Within DFT-HSE06, a vacancy–Cl defect pair (V_O–Cl_O) in cuprite (Cu2O) (ground-state configuration in each charge state) (remark: one charge is only metastable; not checked against measurements) is found to have a (0/+1) level relative to the valence band maximum of 1.52 eV, a pressure coefficient of the (+1/0) transition level relative to the valence band maximum of -60 meV/GPa and a d(E_C − E_T)/dp, +1/0 level of 84 meV/GPa.
Within DFT-HSE06, a vacancy of Si in ZrSiO4 (I41/amd) (net spin 2 μB at charge 0 and 1 μB at charge -1) (remark: the same atoms are lower as another defect) is found to have a (-1/0) level relative to the valence band maximum of 2.28 eV and a (-1/0) level's depth below the conduction band minimum of 4.18 eV.
W on Hf's site next to interstitial H in monoclinic HfO2 (P21/c) (net spin 1 μB at charge -2 and 0 μB at charge -3) was studied in HISS (remark: this method missed its lab check), where its (-3/-2) level relative to the valence band maximum equals 6.01 eV and its (-3/-2) level's depth below the conduction band minimum equals 0.57 eV.
Interstitial Cu (Cu_i) in triclinic ordered GeSe0.25S0.75 (#2) (ordered phase of the alloy) was studied in DD-RSH-CAM (remark: a lower state may be missing; less sure for a partly filled d or f shell; this method missed its lab check), where its (-1/+1) level relative to the valence band maximum equals 1.20 eV and its (-1/+1) level's depth below the conduction band minimum equals 0.37 eV.
Within DD-RSH-CAM + a hydrogenic model with r²SCAN's band mass, S on As's site in Ga7AlAs8 (F-43m) (an ordered alloy, on the 16e site with 1 Al + 3 Ga neighbours at a mean 2.45 Å) (remark: spin-orbit coupling matters here, and is left out; this method missed its lab check) is found to have a (0/+1) level relative to the valence band maximum of 1.71 eV and a (0/+1) level's depth below the conduction band minimum of 0.00 eV.
Within DFT-r2SCAN, B on Si's site next to C on Si's site in 3C-SiC (F-43m) (in its lowest form at each charge) (remark: the pair may not be bound; not checked against measurements) is found to have a (-1/0) level relative to the valence band maximum of 0.61 eV, a pressure coefficient of the (0/-1) transition level relative to the valence band maximum of -15 meV/GPa and a d(E_C − E_T)/dp, 0/-1 level of 12 meV/GPa.
interstitial Ti in amorphous Si3N4 (mean of per-cell minimum-energy sites) was studied in HSE06 on r²SCAN geometries (remark: not checked against measurements; a learned potential made the glass; the guest binds to a flaw of the glass in some cells), where its (0/+1) level relative to the valence band maximum equals 2.48 eV.
Mg on Si's site next to a vacancy of O in α-quartz SiO2 (P3221) (net spin 1 μB at charge +1 and 0 μB at charge 0) was studied in HISS (remark: this method missed its lab check), where its (0/+1) level relative to the valence band maximum equals 2.00 eV and its (0/+1) level's depth below the conduction band minimum equals 6.98 eV.